The (010) face of Mo3 Nb2 Ta1 (#38) (6.4 Å thick film) was studied in HSEsol (remark: doubtful: it includes the strain energy of another functional's geometry), where its surface energy equals 3.59 J m-2.